Calculated properties

a 6-atom Pt cluster on monolayer 1T-PtSe2, unreacted with the surface by HSE06+D3(BJ)//r2SCAN+rVV10 (remark: the same calculation in r2SCAN+rVV10 missed its lab check; rests on an intact structure that is metastable against reacting with the surface) → relative energy of the upright or heaped isomer with respect to the flat-lying isomer -0.59 eV
Bi_n (n = 4) on bare rutile-phase TiO2(110), unreacted with the surface by HSE06+D3(BJ)//r2SCAN+rVV10 (remark: the same calculation in r2SCAN+rVV10 missed its lab check; depends on the slab's thickness) → relative energy of the upright or heaped isomer with respect to the flat-lying isomer -0.47 eV
a 3-atom Ir cluster on α-cristobalite SiO2(101) with 2.4 OSiMe3 and 2.4 OH per nm², unreacted with the surface by rev-vdW-DF2 (remark: the same calculation in r2SCAN+rVV10 missed its lab check; may include a change of the surface itself; an atom lies within the surface; rests on an intact structure that is metastable against reacting with the surface; the flat form isn't level) → relative energy of the upright or heaped isomer with respect to the flat-lying isomer 0.27 eV